DFT results

Task: estimate the r²SCAN result for BeLi4H6 [Cc].
Answer: E_form -0.38 eV/atom

Task: estimate the r²SCAN result for Zr2RhZn3 [R-3m].
Answer: E_form -0.46 eV/atom